{"compound": "half-Heusler TiCoSb", "space_group": "F-43m", "method": "GW (G0W0@r2SCAN)", "theoretical band gap E_g [eV]": 1.3}